Simulation summary

At the HSE06 level, an interstitial F atom in 1T-HfS₂ (remark: a lower state may be missing; this method missed its lab check) shows an E(+/−) - E_VBM of 0.63 eV and an E_CBM - E(+/−) of 1.20 eV.